Computed values

Crystal	Space group	Case	Method	Remark	Result
Al2PAs	I-42d	-	WC	-	formation energy -0.54 eV/atom
ScRh3Si7	R-3c	Zn substituting for Si (9-fold site), 1 in 28	SevenNet-l3i5 (machine-learned potential)	-	substitution energy 0.01 eV
HfNb2WC3	R3m	Zr substituting for Nb (3-fold site), 1 in 14	MACE-MPA-0 (machine-learned potential)	-	substitution energy -0.23 eV
gallium aluminum phosphide (Ga4Al3P7)	Imm2	neutral Al monovacancy (site 2 of 2), pure-element reservoirs, 28-atom supercell	LDA	doubtful: it includes the strain energy of another functional's geometry	formation energy 5.12 eV
BaAg2GeSe2S2	Fmm2	-	revTPSS	doubtful: it includes the strain energy of another functional's geometry	energy of mixing from BaAg2GeS4 and BaAg2GeSe4 in the I-42m structure 6.127 meV/atom
Zr3TaW8	P3m1	-	r2SCAN	-	transverse speed of sound in a polycrystal 2.497 km/s; elastic Debye temperature 316.6 K
yttrium hafnium nitride (YHf5N6)	C2/m	-	PET-OMat-S (machine-learned potential)	-	formation energy -1.81 eV/atom
(100)-oriented HgZn2SSe2 surface	I-4m2	8.0 Å thick film	LDA	-	ionization energy 5.60 eV
barium aluminum oxide (BaAl4O7)	C2/c	Si on the Al site (site 2 of 2), 1/8 substitution	r²SCAN+D3(BJ)-ATM	-	substitution energy 3.38 eV
Fe-Co compound FeCo2	C2/m	(001) face, 4.0 Å thick film	PBEsol+SOC	-	work function 4.90 eV
zinc orthosilicate phase II	-	Zr on the Zn site, 1/8 substitution	HSE06	-	substitution energy -1.06 eV
Mg-Sc-Pd compound Mg2Sc2Pd	I4/mmm	(110) face, 9.2 Å thick film	SevenNet-l3i5 (machine-learned potential)	-	surface energy 0.71 J/m2